formula  symmetry  system  functional  remark  calculated energy band gap [eV]  measured
Pd4Ag3Sn2  C2/m  -  DFT-HSE06  -  0.00  -
ZnAuPtNi  P4/mmm  no spin  DFT-r2SCAN  -  0.00  -
Cu4Y4Se3STe4  Pm  -  DD-PBE0  -  1.94  -
MnCs3O4  I-42m  on the lattice of Cs3ReO4  DFT-r2SCAN  -  1.93  -
Hg2Cd3S3Te2  I-4m2  +2.4% uniaxial strain along [001]  DFT-HSE06  -  0.64  -
In3AsS3  Cm  -2.25% biaxial strain in the (010) plane  SCAN0  -  2.18  -
ordered Hf0.75Zr0.25O2  P-4m2  -  GW (G₀W₀@PBE)  -  6.08  -
In6N4PAs  P3m1  at 6 GPa  r²SCAN+D3(BJ)  -  0.00  -
Ga5In2P5Sb2  R3m  at 1 GPa  DFT-HSE06  -  0.41  -
C7H10O5  P1  at 2 GPa  PBEsol+D3(BJ)  -  4.53  -
CrAu5As  P4/mmm  -  DFT-r2SCAN  not the ground state  0.00  -
PbCsBr3  Cmcm  -1% uniaxial strain along [100]  revPBE0  -  4.46  -
Sr9Te2SeC9  P-62m  on the lattice of Ca9Te2SeC9  DFT-HSE06  -  1.62  -
VIn3O7  R3m  -2% biaxial strain in the (0001) plane  DFT-HSE06  -  4.34  -
Sr3Al2O6  I4/mmm  +2.4% biaxial strain in the (100) plane, other dimensions held  DFT-HSE06  -  3.40  unstrained Sr3Al2O6 (Pa-3): band gap 6.3 eV
SnBa4  I4/m  -  DFT-HSE06  -  0.00  -